Formula; Space group; System; Theory; Remark; Result
α-quartz O2Si; P3221, No. 154; Hf incorporated on the Si sublattice paired with interstitial H (Hf_Si–H_i), net spin 1 μB at charge 0 and 0 μB at charge -1, in a metastable form at charge 0; HSE; one charge is never the lowest (negative U); "generalized coordinate change ΔQ, charge states 0/-1 4.76 amu^½ Å; max. atomic displacement, 0/-1 1.06 Å"
wurtzite AlN; P63mc; Si on Al's site next to interstitial N, charge 0, atom: Si with 4 N at 1.65 to 1.77 Å, part of the defect; PBEsol ΔSCF on r2SCAN geometries; "such values missed their lab check; the frozen core may make Si's shifts 10 to 20% too large"; Si 2p core-level binding energy shift relative to substitutional Si on the Al site in charge state +1 -1.17 eV
sapphire (Al2O3); -; Ca incorporated on the Al sublattice (CaAl), net spin 3 μB at charge +2 and 2 μB at charge +1; HISS; "the spin is unsure; such values missed their lab check"; "effective harmonic phonon energy of the q = +2 potential energy curve in the +2/+1 configuration coordinate diagram 55 meV; E(q = +1, Req of q = +2) − E(q = +1, Req of q = +1) 1.92 eV; Huang–Rhys factor in charge state +1, starting from the geometry of charge state +2 28; effective harmonic phonon energy of the q = +1 potential energy curve in the +2/+1 configuration coordinate diagram 64 meV; photoluminescence linewidth at 0 K for recombination of a conduction-band electron with the defect in charge state +2 0.90 eV"
a-InZnO (In:Zn = 1:5); -; Zn atom (bonded to 4 O at 1.94 to 2.04 Å), defect-free, quenched sample 2; r2SCAN with semicore states; "such values missed their lab check; a learned potential made the glass"; zinc-67 quadrupolar coupling C_Q -17.9 MHz
amorphous Si2N2O; -; reaction Si-O + H2O → Si-OH + H-O of one molecule with one Si-O bond, at one 1.67 Å bond picked for a low product, with the attacked Si bonded to 2 O and 2 N, and the leaving O to 2 Si at an angle of 89° to the bond; r2SCAN+rVV10; a learned potential made the glass; zero-point correction ΔE_ZPE for the intact molecule adjacent to the bond before reaction (vs. isolated molecule and pristine glass) 0.14 eV
gaseous GeFI; -; name: fluoroiodogermylene; ωB97M-V//ωB97X-D3(BJ); not checked against measurements; "AIE 9.27 eV; adiabatic electron affinity (AEA) 1.40 eV"
AbA CbC configuration of the heterobilayer formed by H-WSTe (bottom-up atomic sequence S/W/Te) over MoSe2; -; sites lettered from the bottom, anions in capitals, strained to a common lattice; rev-vdW-DF2 with spin-orbit coupling; not checked against measurements; "valence band maximum at the Γ point with respect to the top-surface vacuum level -3.880 eV; proportion of the valence-band-edge state localised in layer 1 from the bottom 51 %; proportion of the valence-band-edge state localised in layer 2 from the bottom 49 %; E_CBM(0.56 Γ→K) − E_vac (top side) -3.348 eV; share of the CBM partial charge density in layer 1 from the bottom 6 %; share of the CBM partial charge density in layer 2 from the bottom 94 %"
gas-phase electron-impact dissociative ionization IrF3(NH2) + e⁻ → F⁺ + IrF2(NH2) + 2e⁻; -; -; ωB97M-V//ωB97X-D3(BJ); not checked against measurements; thermochemical onset at 0 K 21.00 eV